DFT results

## FeCo2Ni (P-6m2)
SevenNet-l3i5 (machine-learned potential) results
shear modulus (Hill average): 106.2 GPa
Young's modulus (Hill average): 294.3 GPa
elastic constant C11: 540.5 GPa
elastic constant C12: 365.1 GPa
elastic constant C13: 325.1 GPa
elastic constant C33: 808.6 GPa